Calculated properties

## Cu3Fe on amorphous ZrO2
r2SCAN results
remark: a learned potential made the glass; this method failed a lab check: effective work function on HfO₂
effective work function (EWF): 4.074 eV